| crystal | space group | functional | remark | highest Γ-point phonon frequency [1/cm] |
|---|---|---|---|---|
| β-tin nitride | - | PBEsol | without LO-TO splitting | 770 |
| TaWS4 | Cm | PBE+D3(BJ) | without LO-TO splitting | 403 |
| PdNi | P-6m2 | MACE-MPA-0 (machine-learned potential) | without LO-TO splitting | 248 |
| LiAg2 | P-3m1 | PBEsol | without LO-TO splitting | 384 |
| Ti2MnCo | P4/mmm | MACE-MPA-0 (machine-learned potential) | without LO-TO splitting | 318 |
| NbSiC2 | P63mc | SevenNet-0 (machine-learned potential) | doubtful: it relaxed to a cell whose proportions differ from the given one's by over 8%; without LO-TO splitting | 783 |
| In3Al2PAs4 | R3m | PBE | without LO-TO splitting | 361 |
| Ag2NiSn | Pmn21 | PET-OMat-S (machine-learned potential) | without LO-TO splitting | 174 |
| PdSeS | Pca21 | PBEsol | without LO-TO splitting | 364 |
| InGa4P5 | Cm | PET-MAD-S 1.6 (machine-learned potential) | without LO-TO splitting | 371 |
| Sn2GeSTe2 | P3m1 | MACE-MPA-0 (machine-learned potential) | without LO-TO splitting | 200 |
| Ti3Co2NiSi3 | Amm2 | PET-OMat-S (machine-learned potential) | without LO-TO splitting | 425 |